formula & space group & method & result \\
\hline
Zn4Se3S & P-43m & DFT (LDA) & highest zone-centre vibration of the computed cell 298.7 cm⁻¹; energy of mixing from ZnS and ZnSe in the F-43m structure 7.452 meV/atom \\
Pb4Se3S & Pm-3m & MACE-MPA-0 (machine-learned potential) & highest zone-centre vibration of the computed cell 86.60 cm⁻¹ \\